compound, symmetry, case, theory, remark, result
cristobalite-like GeSe2, No. 122, Pd(Ge) defect, HSE06, -, zero phonon line (hole capture at charge -2) 1.58 eV; relaxation energy (hole capture at charge -2) 0.33 eV; mean phonon energy (hole capture at charge -2) 18 meV; lower bound on the Huang Rhys factor (hole capture at charge -2) 18.2; classical barrier to nonradiative capture (hole capture at charge -2) 1.18 eV; emission peak if radiative (hole capture at charge -2) 1.25 eV
argutite (GeO2), -, Rh(Ge) defect, HSE06, -, zero phonon line (hole capture at charge -1) 1.92 eV; relaxation energy (hole capture at charge -1) 0.71 eV; mean phonon energy (hole capture at charge -1) 90 meV; lower bound on the Huang Rhys factor (hole capture at charge -1) 7.9; classical barrier to nonradiative capture (hole capture at charge -1) 0.53 eV; emission peak if radiative (hole capture at charge -1) 1.22 eV
ordered AlSb0.125As0.875, No. 216, "Pd(Al) defect, ordered-alloy host, Wyckoff position 16e, coordinated by 3 As and 1 Sb (mean bond length 2.49 Å)", r2SCAN with HSE06 band edges, a lower state may be missing, zero phonon line (hole capture at charge -1) 1.04 eV; relaxation energy (hole capture at charge -1) 0.17 eV; mean phonon energy (hole capture at charge -1) 27 meV; lower bound on the Huang Rhys factor (hole capture at charge -1) 6.2; classical barrier to nonradiative capture (hole capture at charge -1) 1.13 eV; emission width at 300 K (hole capture at charge -1) 0.23 eV
zeta-Nb2O5, -, W(i) defect, r2SCAN with HSE06 band edges, a lower state may be missing; an unsure finite-size correction; the guest may have taken a host atom's site, zero phonon line (hole capture at charge +4) 2.60 eV; relaxation energy (hole capture at charge +4) 0.99 eV; mean phonon energy (hole capture at charge +4) 63 meV; lower bound on the Huang Rhys factor (hole capture at charge +4) 15.8; classical barrier to nonradiative capture (hole capture at charge +4) 0.66 eV; emission width at 300 K (hole capture at charge +4) 0.64 eV
2H-MoSe2, P63/mmc, Bi on Se's site, HSE06, not checked against measurements, zero phonon line (electron capture at charge 0) 1.19 eV; relaxation energy (electron capture at charge 0) 0.09 eV; mean phonon energy (electron capture at charge 0) 23 meV; lower bound on the Huang Rhys factor (electron capture at charge 0) 3.7; classical barrier to nonradiative capture (electron capture at charge 0) 3.55 eV; emission peak if radiative (electron capture at charge 0) 1.11 eV
ordered In0.25Al0.75As, No. 215, "Si(As) defect, atomically ordered alloy", HSE06, not converged with the cell's size; not checked against measurements, zero phonon line (electron capture at charge 0) 1.84 eV; relaxation energy (electron capture at charge 0) 0.30 eV; mean phonon energy (electron capture at charge 0) 32 meV; lower bound on the Huang Rhys factor (electron capture at charge 0) 9.3; classical barrier to nonradiative capture (electron capture at charge 0) 2.01 eV; emission peak if radiative (electron capture at charge 0) 1.54 eV
1T-HfS2, No. 164, Re(Hf) defect, DD-RSH-CAM, -, zero phonon line (hole capture at charge -1) 1.74 eV; relaxation energy (hole capture at charge -1) 0.38 eV; mean phonon energy (hole capture at charge -1) 26 meV; lower bound on the Huang Rhys factor (hole capture at charge -1) 14.4; classical barrier to nonradiative capture (hole capture at charge -1) 1.22 eV; emission peak if radiative (hole capture at charge -1) 1.36 eV
ordered ZnSe0.25S0.75, No. 215, "Pd(i) defect, atomically ordered alloy", r2SCAN with HSE06 band edges, a lower state may be missing, zero phonon line (electron capture at charge +1) 2.09 eV; relaxation energy (electron capture at charge +1) 0.69 eV; emission width at 300 K (electron capture at charge +1) 0.45 eV